Computed values

| Compound | Symmetry | Case | Functional | Remark | Result | lab value |
|---|---|---|---|---|---|---|
| rhombohedral CSi3 | No. 160 | - | GFN1-xTB (tight binding) | - | lowest q = 0 optical phonon frequency ν_opt (minus sign if imaginary) 133.7 cm⁻¹ | - |
| rhombohedral GaBSb2 | No. 160 | - | DFT-LDA | - | lowest q = 0 optical phonon frequency ν_opt (minus sign if imaginary) 59.48 cm⁻¹ | - |
| cubic TaCd3 | No. 221 | - | SevenNet-0 (machine-learned potential) | - | lowest q = 0 optical phonon frequency ν_opt (minus sign if imaginary) 90.90 cm⁻¹ | - |
| RbAu5 | P6/mmm | on the lattice of BaAu5 | MACE-MPA-0 (machine-learned potential) | - | lowest q = 0 optical phonon frequency ν_opt (minus sign if imaginary) 48.57 cm⁻¹ | - |
| tetragonal SiO2 | No. 141 | +4.5% (100) biaxial strain, out-of-plane dimension fixed | GGA-PBEsol | - | lowest q = 0 optical phonon frequency ν_opt (minus sign if imaginary) 274.0 cm⁻¹; average electronic part of the relative permittivity 3.371 | unstrained SiO2 (amorphous): electronic permittivity = 2.25 |
| orthorhombic RuNbO4 | No. 65 | - | GGA-PBEsol | - | lowest q = 0 optical phonon frequency ν_opt (minus sign if imaginary) -184.8 cm⁻¹ | - |
| tetragonal Co2NiSi6 | No. 139 | +2% [100] uniaxial strain | GGA-PBE | - | lowest q = 0 optical phonon frequency ν_opt (minus sign if imaginary) 132.4 cm⁻¹ | - |
| B1 PbTe | - | -0.75% [111] uniaxial strain | GGA-PBE | - | lowest q = 0 optical phonon frequency ν_opt (minus sign if imaginary) 24.51 cm⁻¹ | - |
| tetragonal MnAu2 | No. 139 | - | CHGNet 0.3.0 (machine-learned potential) | - | lowest q = 0 optical phonon frequency ν_opt (minus sign if imaginary) 61.43 cm⁻¹ | - |
| orthorhombic ordered Zr0.5Ti0.5Si | No. 31 | - | PET-MAD-S 1.6 (machine-learned potential) | - | lowest q = 0 optical phonon frequency ν_opt (minus sign if imaginary) 153.3 cm⁻¹ | - |
| cubic FeMnNi2 | No. 216 | - | MACE-MPA-0 (machine-learned potential) | not the ground state | lowest q = 0 optical phonon frequency ν_opt (minus sign if imaginary) 181.9 cm⁻¹ | - |
| rhombohedral La2GeBr2 | No. 166 | - | DFT-LDA | - | lowest q = 0 optical phonon frequency ν_opt (minus sign if imaginary) 69.19 cm⁻¹ | - |
| tetragonal CaSe2 | No. 139 | +2% [001] uniaxial strain | PET-MAD-S 1.6+D3(BJ) (machine-learned potential) | - | lowest q = 0 optical phonon frequency ν_opt (minus sign if imaginary) 28.04 cm⁻¹ | - |
| trigonal CaCd2P2 | No. 164 | at p = 1.5 GPa | GGA-PBEsol | - | lowest q = 0 optical phonon frequency ν_opt (minus sign if imaginary) 79.90 cm⁻¹ | - |
| cubic ThB6 | No. 221 | +0.8% biaxial strain parallel to (001) | MACE-MPA-0 (machine-learned potential) | - | lowest q = 0 optical phonon frequency ν_opt (minus sign if imaginary) 108.3 cm⁻¹ | - |
| CdZnSe2 | R3m | +4.5% biaxial strain in the (0001) plane | GGA-PBEsol | - | lowest q = 0 optical phonon frequency ν_opt (minus sign if imaginary) 42.91 cm⁻¹ | - |